Simulation summary

With HSE06 hybrid DFT, we obtain for Al on Hf's site next to Lu on Hf's site in monoclinic HfO2 (P21/c) (charge -1, spin 1/2, about C1 symmetry, nucleus: Al with 6 O at 1.85 to 2.16 Å, part of the defect, 1.89 Å from the atom with the most spin) (remark: this charge is never the stable one) a quadrupole coupling eQVzz/h of ²⁷Al of -3.28 MHz, a field-gradient asymmetry η of 0.43, a net spin on the atom (in its Voronoi cell) of -0.006 electrons, a net s spin on the atom (in its PAW sphere) of -0.002 electrons, a net p spin on the atom (in its PAW sphere) of -0.003 electrons and a net d spin on the atom (in its PAW sphere) of -0.001 electrons. Calculations on W substituting for Al in aluminum nitride (charge +2, spin 1/2, about Cs symmetry, nucleus: Al with 4 N at 1.85 to 1.94 Å, 3.21 Å from the atom with the most spin, mean of 2 alike) with DD-PBE0 on HSE06 geometries yield a quadrupole coupling eQVzz/h of ²⁷Al of 7.59 MHz and a net spin on the atom (in its Voronoi cell) of 0.009 electrons. With DD-PBE0 on HSE06 geometries, we obtain for Ca substituting for Al complexed with La substituting for Al in alpha-aluminum oxide (R$\bar{3}$c) (charge 0, spin 1/2, about C1 symmetry, nucleus: Al with 6 O at 1.86 to 1.99 Å, 1.86 Å from the atom with the most spin) (remark: the sign means little, as η is near 1) a quadrupole coupling eQVzz/h of ²⁷Al of -2.63 MHz. Calculations on Al substituting for Ge complexed with Ga substituting for Ge in rutile germania (charge -1, spin 1/2, about Cs symmetry, nucleus: Al with 6 O at 1.84 to 1.98 Å, part of the defect, 1.98 Å from the atom with the most spin) with r²SCAN on HSE06 geometries yield a quadrupole coupling eQVzz/h of ²⁷Al of -3.58 MHz and a net spin on the atom (in its Voronoi cell) of -0.007 electrons. With HSE06 hybrid DFT, we obtain for Al substituting for Zr complexed with Si substituting for Hf in HZO (Pc) (polar orthorhombic phase, Hf and Zr in alternate (001) planes, charge 0, spin 1/2, about C1 symmetry, nucleus: Al with 6 O at 1.91 to 2.12 Å, part of the defect, 4.34 Å from the atom with the most spin) (remark: a lower, rearranged state exists) a quadrupole coupling eQVzz/h of ²⁷Al of 3.29 MHz, a field-gradient asymmetry η of 0.64 and a net spin on the atom (in its Voronoi cell) of 0.000 electrons.